First-principles data

We ran DFT-r2SCAN on Na2Sn4O9 (P-3c1) and found that its highest vibration at Γ, without the longitudinal shift is 740 cm⁻¹, its strongest Raman line between 120 and 400 cm⁻¹ is 355 cm⁻¹, its scattering efficiency of the strongest Raman line between 120 and 400 cm⁻¹ is 87.2 10⁻⁹ per cm and steradian, its share of the strongest Raman line between 120 and 400 cm⁻¹ in the spectrum's area is 21 % and its scattering efficiency of all the Raman lines between 120 and 400 cm⁻¹, longitudinal ones aside is 162.9 10⁻⁹ per cm and steradian.